Calculated properties

When trigonal CrTiSi3C5 [#156] (+1% (0001) biaxial strain) is calculated with r2SCAN, the a-axis length is 3.170 Å, the unit-cell edge length c is 12.95 Å, the ρ_calc is 3.599 g/cc, the mean nearest-neighbour (NN) spacing is 1.916 Å, the min. Ti–1NN distance is 1.993 Å and the maximum first-shell Ti–neighbour separation r_max is 2.090 Å.
We ran r2SCAN on CaZn2Al2Se6 [P1] and found that its conduction-band effective mass is 0.25 m₀.
When monoclinic Mg2TaN3 [#12] is calculated with HSE06, the conduction-band effective mass is 0.39 m₀.
When orthorhombic CsAlSeS [#40] is calculated with r2SCAN, the frequency of the lowest Γ-point optical mode (negative values denote imaginary frequencies) is 28.40 cm-1, the mean high-frequency relative permittivity is 3.176 and the long-wavelength refractive index n_∞ averaged over polarisation directions is 1.782.